- cassiterite (tin dioxide), O-site C (C<sub>O</sub>), spin state with total moment 1 μB for defect charge +3 and 0 μB for defect charge +2: HSE06 (remark: it has rearranged away from the named sites; the same atoms are lower as another defect; one vibration describes it poorly; from an extrapolated curve; such values missed their lab check) Huang Rhys factor (charge +2, from the geometry of charge +3) 60
- β-Si3N4 (space group P63/m), Ge on Si's site next to interstitial H, net spin 0 μB at charge +1 and 1 μB at charge 0: r2SCAN (remark: it has rearranged away from the named sites; one charge is never the lowest (negative U); one vibration describes it poorly; such values missed their lab check) Huang Rhys factor (charge +1, from the geometry of charge 0) 65, effective phonon energy (charge +1, along the +1/0 configuration coordinate) 44 meV, effective phonon energy (charge 0, along the +1/0 configuration coordinate) 41 meV
- wurtzite gallium nitride, Ga-site Ca paired with N-site P (Ca<sub>Ga</sub>–P<sub>N</sub>), M<sub>tot</sub> = 0 μ_B at q = +3, M<sub>tot</sub> = 1 μ_B at q = +2, metastable state at q = +2: HSE06 (remark: it has rearranged away from the named sites; one charge is never the lowest (negative U); the same atoms are lower as another defect; a lower electronic state was found; one vibration describes it poorly; such values missed their lab check) Huang Rhys factor (charge +3, from the geometry of charge +2) 37, effective phonon energy (charge +3, along the +3/+2 configuration coordinate) 42 meV, Huang Rhys factor (charge +2, from the geometry of charge +3) 54, effective phonon energy (charge +2, along the +3/+2 configuration coordinate) 36 meV
- hafnon (hafnium silicate), Hf-site Mn (Mn<sub>Hf</sub>), spin state with total moment 5 μB for defect charge +2 and 4 μB for defect charge +1: r2SCAN (remark: the spin is unsure; one vibration describes it poorly; one charge would lose its carrier to a band; from an extrapolated curve; such values missed their lab check) Huang Rhys factor (charge +2, from the geometry of charge +1) 30
- monoclinic HfO2 (space group P21/c), Sr on Hf's site next to interstitial Li, net spin 0 μB at charge +1 and 1 μB at charge 0: HISS (remark: one charge is never the lowest (negative U); one vibration describes it poorly; from an extrapolated curve; such values missed their lab check) Huang Rhys factor (charge +1, from the geometry of charge 0) 49
- zinc-blende gallium arsenide, As-site O paired with a H interstitial (O<sub>As</sub>–H<sub>i</sub>), M<sub>tot</sub> = 1 μ_B at q = +1, M<sub>tot</sub> = 0 μ_B at q = 0, metastable state at q = 0: DD-r2SCAN (remark: one charge is never the lowest (negative U); it has rearranged away from the named sites; one vibration describes it poorly; from an extrapolated curve; such values missed their lab check) Huang Rhys factor (charge +1, from the geometry of charge 0) 64
- wurtzite ZnO (space group P63mc), P on O's site, net spin 1 μB at charge +6 and 0 μB at charge +5: HSE06 (remark: it has rearranged away from the named sites; the same atoms are lower as another defect; an unsure charge correction; one vibration describes it poorly; such values missed their lab check) Huang Rhys factor (charge +6, from the geometry of charge +5) 79, effective phonon energy (charge +6, along the +6/+5 configuration coordinate) 12 meV, Huang Rhys factor (charge +5, from the geometry of charge +6) 69, effective phonon energy (charge +5, along the +6/+5 configuration coordinate) 12 meV, emission width at 0 K (electron capture at charge +6) 0.32 eV
- diamond cubic silicon (space group #227), C at a substitutional site paired with a Na interstitial (C<sub>Si</sub>–Na<sub>i</sub>), spin state with total moment 0 μB for defect charge +1 and 1 μB for defect charge 0: DD-r2SCAN (remark: a lower electronic state was found; one charge is never the lowest (negative U); the pair isn't bound at some charges; one vibration describes it poorly; from an extrapolated curve; such values missed their lab check) Huang Rhys factor (charge 0, from the geometry of charge +1) 28
- α-aluminum oxide (space group #167), Al-site Hf paired with a H interstitial (Hf<sub>Al</sub>–H<sub>i</sub>), M<sub>tot</sub> = 0 μ_B at q = +2, M<sub>tot</sub> = 1 μ_B at q = +1, metastable state at q = +2: DD-r2SCAN (remark: one charge is never the lowest (negative U); the pair isn't bound at some charges; one vibration describes it poorly; such values missed their lab check) Huang Rhys factor (charge +2, from the geometry of charge +1) 38, effective phonon energy (charge +2, along the +2/+1 configuration coordinate) 138 meV, Huang Rhys factor (charge +1, from the geometry of charge +2) 36, effective phonon energy (charge +1, along the +2/+1 configuration coordinate) 58 meV, emission width at 0 K (electron capture at charge +2) 0.59 eV, emission width at 0 K (hole capture at charge +1) 0.71 eV
- cubic yttria (space group #206), Y-site Ni (Ni<sub>Y</sub>), 6-coordinate Y site, mean Y–O bond length 2.28 Å, spin-only moments 2 μB (charge -1) and 1 μB (charge -2), charge -2 in a higher-lying local minimum: HSE06 (remark: one vibration describes it poorly; from an extrapolated curve; such values missed their lab check) Huang Rhys factor (charge -2, from the geometry of charge -1) 81
- zinc telluride (space group #216), Te-site vacancy (V<sub>Te</sub>), spin state with total moment 1 μB for defect charge +1 and 0 μB for defect charge 0: HSE06 (remark: one charge is never the lowest (negative U); one vibration describes it poorly; from an extrapolated curve; such values missed their lab check) Huang Rhys factor (charge +1, from the geometry of charge 0) 100
- hexagonal lanthana (space group #164), La-site Sn (Sn<sub>La</sub>), M<sub>tot</sub> = 0 μ_B at q = -1, M<sub>tot</sub> = 1 μ_B at q = -2, metastable state at q = -1: DD-r2SCAN (remark: one charge is never the lowest (negative U); one vibration describes it poorly; such values missed their lab check) Huang Rhys factor (charge -1, from the geometry of charge -2) 80, effective phonon energy (charge -1, along the -1/-2 configuration coordinate) 22 meV, effective phonon energy (charge -2, along the -1/-2 configuration coordinate) 14 meV
- β-Ga2O3 (space group C2/m), C on O's site next to interstitial H, on the O site with 3 Ga neighbours at a mean 1.91 Å, net spin 0 μB at charge +1 and 1 μB at charge 0, in a metastable form at charge +1: r2SCAN (remark: a lower electronic state was found; one charge is never the lowest (negative U); one vibration describes it poorly; from an extrapolated curve; such values missed their lab check) Huang Rhys factor (charge 0, from the geometry of charge +1) 56
- alpha-quartz silica, Si-site Ga paired with Si-site Zr (Ga<sub>Si</sub>–Zr<sub>Si</sub>), M<sub>tot</sub> = 2 μ_B at q = +1, M<sub>tot</sub> = 1 μ_B at q = 0, metastable state at q = 0: DD-r2SCAN (remark: it has rearranged away from the named sites; the same atoms are lower as another defect; one vibration describes it poorly; such values missed their lab check) Huang Rhys factor (charge +1, from the geometry of charge 0) 54, effective phonon energy (charge +1, along the +1/0 configuration coordinate) 32 meV, Huang Rhys factor (charge 0, from the geometry of charge +1) 75, effective phonon energy (charge 0, along the +1/0 configuration coordinate) 33 meV
- 4H-silicon carbide, C-site F paired with a C-site vacancy (F<sub>C</sub>–V<sub>C</sub>), both on k sites of C, spin moment 0 μB in charge state +1 and 1 μB in charge state 0, metastable in charge state +1: HISS (remark: one vibration describes it poorly; such values missed their lab check) Huang Rhys factor (charge +1, from the geometry of charge 0) 23, effective phonon energy (charge +1, along the +1/0 configuration coordinate) 30 meV, Huang Rhys factor (charge 0, from the geometry of charge +1) 15, effective phonon energy (charge 0, along the +1/0 configuration coordinate) 40 meV, emission width at 0 K (hole capture at charge 0) 0.34 eV
- zinc-blende GaP (space group F-43m), P on Ga's site, net spin 1 μB at charge +1 and 0 μB at charge 0: r2SCAN (remark: one vibration describes it poorly; from an extrapolated curve; such values missed their lab check) Huang Rhys factor (charge +1, from the geometry of charge 0) 53